DFT results

| Formula | Symmetry | Case | Functional | Remark | Result |
|---|---|---|---|---|---|
| the gas-phase dissociative ionization e⁻ + ScCl3(AsH3) → ScCl3 + AsH3⁺ + 2 e⁻ | - | - | PBE0-D3(BJ)//ωB97X-D3(BJ) | not checked against measurements | minimum energy thermochemically required for the reaction at 0 K 10.52 eV |
| 4H-SiC | P63mc | interstitial C next to interstitial O, in its lowest form at each charge | DFT-HSE06 | not checked against measurements | change in defect formation energy at -1.5% volumetric strain under hydrostatic deformation, charge state 0 393 meV; change in defect formation energy at +1.5% volumetric strain under hydrostatic deformation, charge state 0 -380 meV; strain-induced shift in formation energy under -2% in-plane biaxial strain on (001), charge state q = 0 577 meV; strain-induced shift in formation energy under +2% in-plane biaxial strain on (001), charge state q = 0 -579 meV; ΔE$_{form}$ (-1% strain, uniaxial stress ∥ [100], q = 0, most stable orientation) 14 meV; ΔE$_{form}$ (+1% strain, uniaxial stress ∥ [100], q = 0, most stable orientation) -168 meV |
| w-ZnO with 2.08% Hf and 2.08% compensating vacancies on the cation sublattice | - | stress-free, one quasi-random Zn46HfO48 cell | DFT-PBEsol | not checked against measurements; the gap is narrow, which makes responses unsure | static relative permittivity ε$_{r}$ normal to c at constant strain 10.10; c-axis static dielectric constant, strain-clamped 11.45 |
| a single Mo adatom on Cu(100) with a quarter monolayer of N | - | - | DFT-PBEsol | not checked against measurements; the adatom is metastable, as it's lower once it enters or rearranges the surface; the added element's arrangement is assumed | activation energy for adatom hopping along the easiest direction 1.393 eV |
| bare Si(100), with buckled dimers (p(2×2)) | - | one impact of a neutral 15 eV Ar atom, incident along the normal, aimed at a point 0.1 Å from the highest Si atom, on a line that passes 0.10 Å from Si at the top and 1.82 Å from Si 1.4 Å below the top, slab at 0 K | RPBE on r²SCAN geometries | not checked against measurements; one trajectory, not a mean; too near zero to tell its sign | total-energy difference, final state (relaxed slab, departed species at rest) minus initial state (undisturbed slab, free projectile) 0.74 eV |
| the reaction C2H5* → CH3* + CH2* on Al/Ni-terminated NiAl(110) | - | - | optB88-vdW//rev-vdW-DF2 | not checked against measurements | reaction energy at infinite separation of the adsorbed species 0.91 eV |
| Ta3B2 | P4/mbm | - | rev-vdW-DF2 | not checked against measurements | ΔE$_{f}$ -0.68 eV atom⁻¹ |
| Al/Sc-terminated Al$_{3}$Sc(111) with one Al atom 4.9 Å below the surface replaced by F | - | F relaxes off the site | RPBE on rescaled rev-vdW-DF2 geometries | the same calculation in rev-vdW-DF2 missed its lab check on pure metals | E$_{sub}$ (F from HF(g) − ½H$_{2}$(g), Al to Al(s)) 1.19 eV |
| reaction NH$_{3}$* + O* → NH$_{2}$* + OH* on Si-terminated NbSi$_{2}$(10-12) | - | - | harmonic transition-state theory on RPBE//rev-vdW-DF2 | the surface itself rearranges; the barrier may be too low, as DFT didn't follow the whole path | log10 of the site-normalized forward rate constant in s⁻¹ at unit coverages, 200 °C 6.1; log10 of the site-normalized forward rate constant in s⁻¹ at unit coverages, 300 °C 7.1; log10 of the site-normalized forward rate constant in s⁻¹ at unit coverages, 400 °C 7.9 |
| a-SiO$_{2}$ (4.1 Si-CH$_{3}$/nm²) | - | C atom (in a molecule with no bond to the surface; bonded to H and 2 N) of intact adsorbed imidazole, coverage 0.69 per nm² | HSE06 ΔSCF on r²SCAN+rVV10 geometries | its lab check passed, but had no case like this; one small patch, and a learned potential made the glass | C 1s binding energy (referenced to the vacuum level of the adsorbate-free surface, calibrated to one measured line) 290.59 eV |
| the reaction cyclo[CCCHCHCH]* → CHCHCCCH* on Co/Si-terminated CoSi(100) precovered with 16.2 Si per nm² | - | 1.17 nm² cell | optB88-vdW//rev-vdW-DF2 | the same calculation in rev-vdW-DF2 missed its lab check on clean surfaces' barriers; the surface itself rearranges; the layer rearranges into a lower form than its reference; the barrier may be far too high, as the path may not begin at the reactant's lowest pose; the layer is metastable | energy barrier for the surface reaction from the adsorbed initial state 2.82 eV |
| aqueous-phase Si–F hydrolysis of Si(OH)$_{3}$-F by H2O | - | 3 further explicit waters, in pure water, an alternative to the lowest path found, associative path | LC-ωPBE-D3(BJ)/SMD//B3LYP-D4 | this method missed its lab check | free energy of activation ΔG$_{act}$ (25 °C, max. rise from reactants or any prior minimum) 77.6 kJ/mol |
| single Ti atom on free-standing monolayer 1H-MoSe$_{2}$ with a V_MoSe3 vacancy complex (one Mo and three neighbouring Se, cut from the upper face) | - | - | HSE06+rVV10 on r²SCAN+rVV10 geometries | not checked against measurements; assumes that the spin changes freely; leaving the opening costs more | E$_{a}$ for penetration of the sheet from above, from the landing site 0.61 eV; permeation barrier through the sheet from the lower side, relative to the adsorption site where the atom lands 0.62 eV |
| amorphous-phase Ta$_{48}$Al$_{12}$C$_{40}$ | - | melt-quenched | DFT-PBEsol | some light atoms bonded to each other; one sample is partly crystalline; a learned potential made the glass | mass per unit volume 12.2 g/cm3 |
| gold | Fm-3m, cubic | substitutional Ge impurity | r²SCAN + defect scattering theory | - | Δρ$_{0}$/c in the dilute limit 5.53 μΩ cm per at.% |
| AlN(10-10) fully covered with Al-NH$_{2}$ and N-H groups (one NH$_{2}$ per top Al, one H per top N) | - | surface N atom (bonded to 2 H and Al, and to Hf of the adsorbate; donating an H bond to N; 0.1 Å above the adsorbate-free surface's top heavy atom) beside the adsorbed product of the step N-H* + Hf(NMe2)4 → N-Hf(NMe2)3* + HNMe2, coverage 1.08 per nm² | HSE06 ΔSCF on r²SCAN+rVV10 geometries | its lab check passed, but had no case like this; the product may have lower forms | N 1s binding energy (referenced to the vacuum level of the adsorbate-free surface, calibrated to one measured line) 402.30 eV; binding energy offset of the nitrogen 1s photoemission peak from the substrate's own peak 1.36 eV |
| isolated Ir_ad on Rh(111) (biaxial tension, ε = 3%) | - | - | RPBE | the same calculation in r2SCAN+rVV10 missed its lab check on metal adatoms; functionals disagree on its spin | adsorption energy relative to the free atom (negative = bound) -4.795 eV |
| reaction of [Cu(H$_{2}$O)$_{4}$]⁺ with C$_{5}$H$_{8}$NO$_{2}$⁻ in water yielding dissolved [Cu(C$_{5}$H$_{8}$NO$_{2}$)(H$_{2}$O)] plus 3 H$_{2}$O | - | ligand, in any protonation state: L-prolinate | ωB97M-V/SMD//B3LYP-D4 with no outer waters | this method missed its lab check; the method's mean absolute error on like measurements is 8.1 log units | binding constant expressed as log10 K at 25 °C 10.9; Δ$_{r}$G⦵(25 °C) -62.0 kJ/mol |
| P + Ca system (two neutral atoms in free space) | - | lowest electronic state found, relative to the separate atoms | scalar-relativistic CCSD(T) | not checked against measurements | E$_{int}$ at R = 0.45 Å 947.2 eV; E$_{int}$ at R = 0.5 Å 709.2 eV; E$_{int}$ at R = 0.6 Å 429.8 eV; E$_{int}$ at R = 0.7 Å 283.3 eV; E$_{int}$ at R = 0.8 Å 192.8 eV; E$_{int}$ at R = 0.9 Å 127.2 eV |
| conversion of H$_{2}$O and SiH(OH)(SiH$_{3}$)(OSiH$_{3}$) to Si(OH)$_{2}$(SiH$_{3}$)(OSiH$_{3}$) and H$_{2}$ in an aqueous medium | - | undissociated molecules at 1 mol/L in pure water, no explicit solvent | LC-ωPBE-D3(BJ)/SMD//B3LYP-D4 | checked against only a few measurements | change in Gibbs energy on reaction at 25 °C -87.3 kJ/mol |
| the Σ65 (11 3 0)[001] symmetric tilt grain boundary in bcc Ta | - | - | PBEsol + spin-orbit coupling + Landauer transport | the same calculation in r2SCAN missed its lab check | resistance-area product 0.608 fΩ m²; average electron reflection coefficient 52.3 %; Landauer conductance per unit cross-sectional area 0.8611 ×10¹⁵ S/m² |
| non-crystalline In-Ga oxide of metal composition In:Ga = 3:1 | - | O atom (bonded to 2 In and 1 Ga; 2.03 Å from the defect) at interstitial H (charge +1; as a hydroxyl; nearest metals In at 2.6 Å, In at 2.7 Å, In at 2.8 Å, Ga at 2.9 Å and In at 3.5 Å) | HSE06 on r²SCAN geometries | such values missed their lab check; a learned potential made the glass | ¹⁷O quadrupolar coupling constant C_Q 3.66 MHz |
| substitutional As on one Si site 2.5 Å below the Si-terminated (112) surface of tetragonal WSi$_{2}$ | - | - | rev-vdW-DF2 | - | As z-coordinate relative to the top atoms of the clean slab (positive towards vacuum) -2.48 Å; off-center displacement of As 0.04 Å; As–W nearest-neighbour distance 2.60 Å; As–Si nearest-neighbour distance 2.65 Å; Bader charge on As -0.43 e; largest atomic displacement in the host lattice 0.22 Å |
| the aqueous half-reaction [VO(OH)3] + H2O + e⁻ ⇌ [VO(OH)3(H2O)]⁻ | - | - | ωB97M-V/SMD//B3LYP-D4 with no outer waters and a literature proton hydration energy | this method missed its lab check; the method's mean absolute error on like measurements is 0.49 V | standard electrode potential relative to the standard hydrogen electrode (SHE) 0.21 V |
| HfRhSn | P-62m | r2SCAN structure | r²SCAN + spin-orbit coupling + Boltzmann transport with a constant relaxation time | the same calculation in r2SCAN missed its lab check on Hall coefficients for a constant mean free path; so anisotropic that a polycrystal's value can lie far from the mean; numerically unsure, as it hardly conducts in one direction | ordinary low-field Hall coefficient R$_{H}$ for B ∥ a at 295 K (negative for electrons) 5.95 ×10⁻¹⁰ m³/C; low-field ordinary Hall coefficient R$_{H}$ at 295 K for B ∥ c -28.5 ×10⁻¹⁰ m³/C; direction-averaged ordinary low-field Hall coefficient R$_{H}$ at 295 K (negative for electrons) -5.54 ×10⁻¹⁰ m³/C |
| electron-impact ion-pair formation from gas-phase Cu(OH) giving Cu⁺ + OH⁻ | - | - | PBE0-D3(BJ)//ωB97X-D3(BJ) | not checked against measurements | minimum energy thermochemically required for the reaction at 0 K 9.33 eV |
| bare CoSi2(111), ending in a Si-Co-Si trilayer | - | N atom (in C8H24N4Ta; bonded to 2 C and Ta; one of 3 alike) of reacted Ta(NMe2)5 (split into C8H24N4Ta (on Co and Si) and C2H6N (on Si)), coverage 0.91 per nm² | RPBE ΔSCF on r²SCAN+rVV10 geometries | not checked against measurements; other products may be lower | N 1s core-level shift with respect to the mean of the nonequivalent N sites bound to 2 C and Ta in gaseous PDMAT after adding the adsorbate-free surface's work function 0.29 eV |
| the aqueous cleavage of the Si-Si bond of SiH2(SiH3)-SiH3 (a cluster model of silicon) by OH⁻ with N(CH3)4⁺ | - | 3 further explicit waters, etchant at 1 mol/L, its parts already together, associative path | LC-ωPBE-D3(BJ)/SMD//B3LYP-D4 | this method missed its lab check | free energy of activation ΔG$_{act}$ (25 °C, max. rise from reactants or any prior minimum) 69.4 kJ/mol; log10 of the reaction rate per bond in 1/s from the Eyring equation at 25 °C with the preassociated etchant complex at 1 M 0.6 |
| adsorption layer of NH$_{3}$ on the (210) facet of TiSi (silicon termination, cell edges b < c < a) | - | 0.97 nm² cell | optB88-vdW//rev-vdW-DF2 | not checked against measurements | average adsorption energy per adsorbate at a coverage of 1.0 nm⁻² (negative if bound) -1.21 eV; average adsorption energy per adsorbate at a coverage of 2.1 nm⁻² (negative if bound) -1.14 eV; average adsorption energy per adsorbate at a coverage of 3.1 nm⁻² (negative if bound) -1.07 eV; average adsorption energy per adsorbate at a coverage of 4.1 nm⁻² (negative if bound) -1.02 eV; average adsorption energy per adsorbate at a coverage of 5.1 nm⁻² (negative if bound) -0.84 eV; average adsorption energy per adsorbate at a coverage of 6.2 nm⁻² (negative if bound) -0.73 eV |
| Al + Sc system (two neutral atoms in free space) | - | lowest electronic state found, head-on collision, by centre-of-mass energy | scalar-relativistic CCSD(T) | not checked against measurements | internuclear separation at closest approach for E = 1 eV 2.078 Å; internuclear separation at closest approach for E = 3 eV 1.846 Å; internuclear separation at closest approach for E = 10 eV 1.499 Å; internuclear separation at closest approach for E = 30 eV 1.218 Å; internuclear separation at closest approach for E = 100 eV 0.933 Å; internuclear separation at closest approach for E = 300 eV 0.647 Å |
| aluminum substituted for hafnium in a stack of orthorhombic Hf$_{0.5}$Zr$_{0.5}$O$_{2}$ sandwiched between TiN(111) electrodes with 5.6 extra oxygen atoms per square nanometer | - | 3.1 Å from the electrode's outer plane at interface 1, in the orthorhombic Hf0.5Zr0.5O2, at a site bonded to 7 O, 6.3×10¹³ per cm² | LAK | one site in one model; not checked against measurements | formation enthalpy at the electrode's Fermi energy, relative to fcc Al and hcp Hf metals 0.69 eV |
| m-hafnium dioxide | - | substitutional Sc impurity at the Hf site, charge 0, spin 1/2, about C1 symmetry, nucleus: O with 2 Hf at 2.14 to 2.23 Å and 1 Sc at 2.19 Å, with the most spin | r²SCAN on HSE06 geometries | a lower, rearranged state exists | nuclear quadrupole coupling constant of ¹⁷O -11.7 MHz; Voronoi spin population of the atom 0.681 electrons |